DFT results

When Au2 Bi2 Ge1 (P-1) is calculated with HSE12s, the calculated band gap is 0.00 eV.

We ran SOGGA11-X on Bi1 Br1 Cl5 In1 Rb2 (P1) and found that its calculated band gap is 4.35 eV.

We ran r2SCAN on a (010) slab of Hg3 S2 Se1 (Cmc2_1) (3.6 Å slab) and found that its calculated band gap is 1.12 eV.

We ran HSE06 on a (100) slab of Al2 Ca1 Pt1 Zn1 (I4mm) (10.3 Å slab) and found that its calculated band gap is 0.00 eV.

When Li2NiCu9 (P-3m1) is calculated with HSE06, the calculated band gap is 0.00 eV.

When Hf2 Ir6 Sc3 Zr1 (Cmmm) is calculated with HSE03, the calculated band gap is 0.00 eV.

When Cd1 Na2 Se4 Si1 (I-42m) is calculated with HSEsol, the calculated band gap is 2.81 eV.

We ran HSE06 on a (11-20) slab of In1 Mg1 Zn1 (P-6m2) (11.6 Å slab) and found that its calculated band gap is 0.00 eV.

We ran HSE06 on a (001) slab of As3 Ru1 (P-1) (3.9 Å slab) and found that its calculated band gap is 0.00 eV.

We ran PBEsol on the (110) surface of Co4NiAl5 (P4/mmm) (6.0 Å film) and found that its calculated band gap is 0.00 eV.

We ran r2SCAN+rVV10 on Cu2 Ge1 O6 Sn1 (Pmm2) and found that its calculated band gap is 0.00 eV.

We ran HISS on a (100) slab of Cu1 Ni1 Zr4 (I422) (6.5 Å slab) and found that its calculated band gap is 0.00 eV.

We ran HSE06 on a (100) slab of Ag1 Ti3 (P4/nmm) (4.3 Å slab) and found that its calculated band gap is 0.00 eV.

We ran HISS on Ag1 Au1 Cu4 Ga2 Te8 (Imm2) and found that its calculated band gap is 0.00 eV.

We ran HSE06 on the (001) surface of TiV5W6 (Immm) (19.5 Å film) and found that its calculated band gap is 0.00 eV.

We ran r2SCAN on Ba1 Sr2 Zn1 (P4/mmm) and found that its calculated band gap is 0.00 eV.

We ran r2SCAN0 on Cs2Mg2Zn6As3P3 (C2) and found that its calculated band gap is 2.03 eV.

When a (001) thin film of TlCO2H (with a thickness of about 9 Å) is calculated with HISS, the calculated band gap is 4.46 eV.

When a (110) slab of Ge1 La1 Pd2 Sb1 (P4/nmm) (4.5 Å slab) is calculated with HSE12, the calculated band gap is 0.00 eV.

When O1 Zn1 (Pbca) is calculated with r2SCAN, the calculated band gap is 1.24 eV. Measurements on O1 Zn1 (P63mc) find a band gap of 3.44 eV (0 K).

We ran r2SCAN+D3(BJ)+SOC on a (110) slab of Hf2 Mo1 Pd1 (Fm-3m) (11.5 Å slab) and found that its calculated band gap is 0.00 eV.

We ran HSE06 on a (010) slab of B2 Ca1 Rh2 (Fddd) (4.6 Å slab) and found that its calculated band gap is 0.00 eV.

We ran HSE06 on the (010) surface of MgCd2O3 (Cc) (15.6 Å film) and found that its calculated band gap is 2.24 eV.

We ran HSE06 on the (100) surface of GdNiO3 (Pnma) (5.5 Å film) and found that its calculated band gap is 1.61 eV.

When a (100) slab of Au3 Lu1 (Pmmn) (7.4 Å slab) is calculated with HSE06, the calculated band gap is 0.00 eV.

We ran PBEsol on a (110) slab of Mn3 Ta1 Ti2 (P4/mmm) (6.3 Å slab) and found that its calculated band gap is 0.00 eV.

We ran HSE12 on the (110) surface of MgTiZn2 (Fm-3m) (11.1 Å film) and found that its calculated band gap is 0.00 eV.

We ran HSE06 on a (001) slab of Cr1 Hf2 N3 (Immm) (9.2 Å slab) and found that its calculated band gap is 0.00 eV.

We ran HSE06 on a (11-20) slab of Mo2 Ni1 Ru3 (P-6m2) (6.8 Å slab) and found that its calculated band gap is 0.00 eV.

We ran mBEEF on the (110) surface of MnPtCuAl (F-43m) (10.6 Å film) and found that its calculated band gap is 0.00 eV.

When a (110) slab of Ge1 La1 Rh1 (C2/m) (8.2 Å slab) is calculated with HSE06, the calculated band gap is 0.00 eV.

We ran SCAN+rVV10 on the (101) surface of RaAgPoF (P4/nmm) (8.4 Å film) and found that its calculated band gap is 0.52 eV.